- clean W(110), surface W atom (bonded to 10 W, and to 2 Cl of the adsorbate; 0.1 Å above the adsorbate-free surface's top heavy atom) beside reacted PCl3 (split into P (on W) and 3 × Cl (on W)), at a coverage of 0.88/nm²: r2SCAN on r2SCAN+rVV10 geometries (remark: other products may be lower) Bader charge of W (ground state) 0.25 e, Bader charge of W (with the core hole, counting its charge) -0.28 e